Mn-segregated Ru(0001)/TaN(0001) coincidence interface, with TaN in the WC prototype and N-terminated, 1.01 nm² of interface per solute atom, surface cell ratio 16:13, relative rotation 13.9°, residual TaN strain 2.2% / 2.2%
functional: r²SCAN
remark: this method missed its lab check; an idealized interface, with no sites tried inside the TaN; the fracture surfaces are metastable
Rice-Wang change in the work of separation per solute atom (negative if embrittling) (solute on the Ru fracture surface): 0.45 eV
change in the work of separation per area (solute on the Ru fracture surface): 0.07 J/m²

monoclinic hafnia (P2_1/c, No. 14), Ba_Hf–V_O, 3-fold Hf-coordinated O site, mean distance 2.08 Å, total magnetic moment 1 μB for q = -1 and 0 μB for q = -2
functional: HISS
remark: the host also self-traps holes; such values missed their lab check
emission width at 0 K (hole capture at charge -2): 0.49 eV

reaction Ti(N(CH3)2)3(Cp)* → Ti(N(CH3)2)2(Cp)* + N(CH3)2* on Si-terminated C54-TiSi2(111) precovered with 8.8 Cl per nm², 1.82 nm² surface supercell
functional: rev-vdW-DF2
remark: this method missed its lab check on clean surfaces' barriers; the surface itself rearranges; counts from the reactant's rearranged layer; the top may be too high, as its layer is in a higher form than the reactant's; may include a further rebuilding of the surface; any barrier to entering the layer is left out
energy of the transition state relative to the gas-phase reactant: 0.15 eV

α-cristobalite SiO2(101) with a surface Cl concentration of 4.9 × 10¹⁴ atoms/cm², etch step (*O)3SiCl + HF(g) + HF(g) → (*O)2SiClF + *OH + HF(g) (HF breaking the Si-O back bond, with a second HF as the proton's relay), 1.63 nm² supercell
functional: r²SCAN+rVV10
remark: not checked against measurements; a better way to the gas may need less
desorption energy of the gaseous product: 0.21 eV

the reaction SiCl2F* → SiCl2* + F* on Si-terminated HfSi(210) (axes b < c < a)
functional: rev-vdW-DF2
remark: this method missed its lab check
activation barrier from the adsorbed reactant: 0.58 eV

amorphous In-Ga-O with In:Ga = 1:2, O atom (bonded to 3 Ga; to 1 In and 3 Ga without the defect; 2.49 Å from the defect) at an O vacancy (charge +2; the missing O was bonded to 3 Ga; nearest metals Ga at 2.2 Å, Ga at 2.6 Å, Ga at 2.6 Å, Ga at 3.1 Å and Ga at 3.2 Å)
functional: r²SCAN
remark: such values missed their lab check; a learned potential made the glass; includes a lasting rearrangement of the glass
quadrupole coupling C_Q of ¹⁷O: 4.47 MHz
field-gradient asymmetry η: 0.74

perovskite SrHfO3 with 1 Zn for Hf and 2 Nb for Hf in 8 formula units, lowest arrangement found, stress-free, space group P-1, pseudocubic axes a ≤ b ≤ c, single domain at 0 K and fixed strain
functional: PBEsol
remark: the same calculation in r2SCAN+rVV10 missed its lab check
mean static permittivity: 40.9
static permittivity along a: 41.1
static permittivity along b: 41.9
static permittivity along c: 39.6

Zr(NEtMe)4 adsorbed on GaN(0001), with OH on three in four of the top Ga atoms and H2O on the rest, coverage 0.95 per nm², reacted: ZrC12H34N4 (with H2 from the surface, on O)
functional: HSE06-D3//r²SCAN+rVV10
remark: not checked against measurements; the slab has an unscreened polarization field; the surface is metastable, as it has a lower form; other products may be lower
reactive adsorption energy from the gas (negative if exothermic): -2.14 eV

4H-silicon carbide (P6_3mc, No. 186), defect pair of F replacing C and vanadium replacing Si, 4H polytype, charge +1, spin 3/2, on the hexagonal site of C and the quasi-cubic site of Si, about C1 symmetry, nucleus: Si with 4 C at 1.85 to 1.89 Å, 3.16 Å from the atom with the most spin
functional: DD-PBE0 on HSE06 geometries
remark: this charge is never the stable one; a state with opposed spins is lower; the ground state is unsure; the isotropic part lacks core polarization
isotropic ²⁹Si hyperfine coupling a: -11.3 MHz
axial ²⁹Si hyperfine coupling b (A∥ = a + 2b): -0.74 MHz

pristine TiN(100), surface N atom (bonded to 5 Ti, and to Hf of the adsorbate; 0.2 Å above the adsorbate-free surface's top heavy atom) beside intact adsorbed Hf(NEtMe)4, areal coverage of 0.56 per square nanometer
functional: RPBE ΔSCF on r²SCAN+rVV10 geometries
remark: its lab check passed, but had no case like this
core-level N 1s binding energy (from the Fermi level, calibrated to one measured line): 397.28 eV
core-level N 1s binding-energy shift (relative to the substrate's own line): 0.06 eV

amorphous Ti42Si8N50 with one added Hf atom, initial guess: largest voids, structure relaxed, mean across sites
functional: r²SCAN
remark: not checked against measurements; a learned potential made the glass; the glass settled further at some sites
solution energy (against bulk Hf): -1.42 eV

baddeleyite (zirconium dioxide), Ge_Zr–Nb_Zr, charge -1, atom: Ge with 3 O at 1.94 to 2.03 Å, part of the defect
functional: HSE06 ΔSCF on r²SCAN geometries
remark: such values missed their lab check
core-level Ge 2p binding-energy shift (relative to Ge on Zr's site at charge 0): -2.10 eV

(CH3)3CNH2* → CH3C(CH2)(CH3)NH2* + H* on Ru(0001) already carrying 5.9 × 10¹⁴ Cl adatoms/cm², 1.02 nm² surface supercell
functional: rev-vdW-DF2
remark: this method missed its lab check on clean surfaces' barriers
activation barrier from the adsorbed reactant: 0.90 eV
energy of the transition state less that on the clean surface, both relative to the gas: 0.47 eV

O vacancy with added 2 F near the interface of SiO2 on Si0.75Ge0.25(001) strained to Si, in the Si0.75Ge0.25, 0.3 Å away from interface 1
functional: HSE06
remark: one site in one model; this method missed its lab check
isotropic Ge-73 hyperfine coupling of the atom with the most spin (charge state +1): -89.6 MHz

beta-gallium(III) oxide, Fe_Ga–In_Ga, charge +1, spin 2, on the Ga site with 6 O at a mean 2.00 Å and the Ga site with 6 O at a mean 2.00 Å, about C1 symmetry, nucleus: O with 1 Fe at 1.85 Å and 2 Ga at 1.88 to 2.01 Å, 1.85 Å from the atom with the most spin
functional: DD-PBE0 on HSE06 geometries
remark: the ground state is unsure
isotropic ¹⁷O hyperfine coupling a: -8.92 MHz
axial ¹⁷O hyperfine coupling b (A∥ = a + 2b): -3.18 MHz
quadrupole coupling eQVzz/h of ¹⁷O: 5.53 MHz
net spin on the atom (in its Voronoi cell): 0.042 electrons

hydroxylated wurtzite ZnO(0001), with 5.6 bridging OH per nm², surface O atom (bonded to Zn, and to Zn of the adsorbate; accepting an H bond from O; 0.7 Å above the adsorbate-free surface's top heavy atom) beside the adsorbed product of the step O-ZnEt* + H2O2 → O-Zn(OEt)* + H2O (earlier: ZnEt2 binds at O-H and loses Et as C2H6), coverage 0.92 per nm²
functional: HSE06 ΔSCF on r²SCAN+rVV10 geometries
remark: its lab check passed, but had no case like this; the slab has an unscreened polarization field; the slab's own field lowers the top's lines by roughly 0.2 eV against the substrate's; the product may have lower forms
core-level O 1s binding energy (from the vacuum level of the adsorbate-free surface, calibrated to one measured line): 531.42 eV
core-level O 1s binding-energy shift (relative to the substrate's own line): -1.69 eV